| crystal | symmetry | system | theory | work function Φ [eV] |
|---|---|---|---|---|
| CsTe3Th2 | P-3m1, trigonal | (01-12) surface | DFT-r2SCAN | 2.57 |
| AlB2-type magnesium diboride | P6/mmm, hexagonal | (10-11) surface | r2SCAN+rVV10 | 3.60 |
| BGaW | Cmcm, orthorhombic | (061) surface | DFT-r2SCAN | 4.55 |
| CPa2 | P-3m1, trigonal | (01-13) surface | DFT-r2SCAN | 2.80 |